Computed values

According to DFT (r2SCAN), a Zn atom (neighbours O at 1.93, 2.01 and 2.02 Å; H at 1.65 Å; nearest metal Zn at 2.98 Å; 1.65 Å from the defect) at an O vacancy holding one H (charge +1; as H on metal; the missing O was bonded to 1 In and 2 Zn; nearest metals Zn at 1.8 Å, In at 2.2 Å, Zn at 2.3 Å, In at 2.8 Å and Ga at 3.1 Å) in amorphous InGaZnO4 (cooled at 270 K/ps) (remark: not checked against measurements; a learned potential made the glass; includes a lasting rearrangement of the glass; without the cell's charged background, about 0.2 eV higher per unit of positive charge; with the core hole its sign may differ) has an initial-state Zn 1s binding-energy shift (relative to its element's mean in the defect-free film) of 0.64 eV and an initial-state Zn 1s binding-energy shift (relative to the same atom without the defect) of 0.31 eV.